Computed values

BaSrTiSnO6 in P4mm; DFT (PBE) (remark: doubtful: it includes the strain energy of another functional's geometry); formation energy -2.62 eV per atom
Cd2Cl6Zn in C2/m; HSE06@PBE; calculated band gap 4.89 eV
K2LiFe3F12 in C2/m; PBE+U; calculated gap between filled and empty bands at the mesh's k-points, which can be wider than the band gap (0 if under 0.1 eV) 3.22 eV
Sr2TiCrO6 in P4/mmm; DFT (PBEsol); volume 11.4 Å³ per atom
Mn2ReCSn in P4/mmm, +0.5% biaxial strain in the (001) plane; DFT (PBEsol); volume 12.5 Å³ per atom
SiGe in C2/c; DFT (r2SCAN) (remark: doubtful); electron effective mass 0.26 electron masses
Ag2Al2SSe3 in P3m1; PBE+D3(BJ); density 4.714 g/cm³; mean distance to the nearest neighbour 2.375 Å; lattice constant a 4.005 Å; lattice constant c 13.66 Å; mean distance from the Ag site to its 4 nearest neighbours 2.751 Å
Ag3Au2Eu in Cmmm; LDA (VWN) (remark: doubtful); density of states within about 0.2 eV of the Fermi level 0.770 states/eV per atom; spin polarisation near the Fermi level 51.83 %